Cs3BAs2 (C2/c, No. 15)
functional: r²SCAN+rVV10
formation energy: -0.56 eV/atom